DFT results

crystal  symmetry  method  result
Ca₂Pd₉Sn₃  Cmcm  r2SCAN meta-GGA  Fermi-level DOS including spin-orbit effects 0.42 per eV per atom
HfAuAl₂  P4/mmm  r2SCAN meta-GGA  V/N 17.0 Å^3/atom
Hf4TiN5  I4/m  r2SCAN meta-GGA  Hf 5d partial density of states at the Fermi level per eV per Hf atom 0.36; Ti 3d partial density of states at the Fermi level per eV per Ti atom 1.03; N 2p partial density of states at the Fermi level per eV per N atom 0.090
CdC₄N₂H₄Cl₂  C2/m  r2SCAN+rVV10  electron band mass 1.90 mₑ
RaCuS₃  P2₁  r2SCAN+rVV10  ρλ product along the least favorable axis 83.9 ×10⁻¹⁶ Ω m²
C₈H₁₁Cl₃CuN₄O₃  P1̄  r2SCAN+rVV10  mean Cu Bader volume 11.6 Å³; mean C Bader volume 8.5 Å³; mean O Bader volume 18.9 Å³; mean N Bader volume 12.9 Å³; mean H Bader volume 4.0 Å³; mean Cl Bader volume 29.9 Å³
monoclinic LaPt₂Ge₂  P2₁/c  r2SCAN meta-GGA  mean La Bader volume 20.9 Å³; mean Pt Bader volume 22.7 Å³; mean Ge Bader volume 15.6 Å³
Ga₂HfF₆  P3̄m1  r2SCAN+rVV10  ρ_calc 4.39 g cm⁻³
TiVPd  P4/nmm  r2SCAN meta-GGA  ρλ product along the least favorable axis 25.8 ×10⁻¹⁶ Ω m²
ZrNb₂Mo₂  Cmcm  r2SCAN meta-GGA  optical dielectric constant (real part, 633 nm) -4.6; optical dielectric constant (imaginary part, 633 nm) 27
Ca₂Pd₂Ge₃  Cmcm  r2SCAN meta-GGA  D(EF) 0.30 per eV per atom
U2RuC2  I4/mmm  r2SCAN meta-GGA  main component Vzz of the EFG tensor at Ru -16.3 ×10²¹ V/m²; ruthenium electric field gradient (EFG) asymmetry parameter 0.00; magnitude of e²qQ/h at the Ru site 181 MHz; highest nuclear quadrupole resonance frequency of ruthenium 54.4 MHz; main component Vzz of the EFG tensor at C 0.20 ×10²¹ V/m²; carbon electric field gradient (EFG) asymmetry parameter 0.00